Calculated properties

We ran GGA-PBE on orthorhombic strontium tin sulfide SrSnS3 (Pnma, orthorhombic) (uniaxial strain ∥ [100]: +4.5%) and found that its electron band mass is 0.56 m₀.

When a sheet of Sb2SeTe2 is calculated with r²SCAN (remark: doubtful), the electron affinity is 4.6 eV.

We ran GGA-PBEsol on tetragonal titanium vanadium oxide TiVO4 (P-421m, tetragonal) ((001) biaxial strain, ε = +1%) and found that its a is 4.607 angstrom, its length of lattice vector c is 5.732 angstrom, its density is 4.445 g/cm³, its ⟨dNN⟩ is 1.898 angstrom, its shortest O–neighbor distance in the first coordination shell is 1.874 angstrom and its longest center-to-vertex distance in the O coordination polyhedron is 1.985 angstrom.

When orthorhombic tungsten tin sulfide WSnS4 (Pmma, orthorhombic) is calculated with PBE+D3(BJ) (remark: without LO-TO splitting), the highest optical phonon frequency at Γ is 386 cm^-1.

When AlB3N4 (Imm2) (at 2 GPa) is calculated with r2SCAN+rVV10, the longest center-to-vertex distance in the N coordination polyhedron is 1.563 angstrom and the volumetric change is -4.660 %.

When orthorhombic B2InN3 (Cmc21, orthorhombic) ((100) biaxial strain, ε = +0.75%) is calculated with GGA-PBEsol (remark: without LO-TO splitting), the highest optical phonon frequency at Γ is 1019 cm^-1.

When monoclinic ordered Ga0.25Al0.75N (Pm, monoclinic) is calculated with r²SCAN, the V/N is 11 Å³ per atom.

When orthorhombic tungsten iridium oxide WIrO4 (Pmmm, orthorhombic) (uniaxial strain ∥ [100]: +1%) is calculated with vdW-DF-cx, the DOS near EF (about ±0.4 eV) is 0.480 states/eV per atom.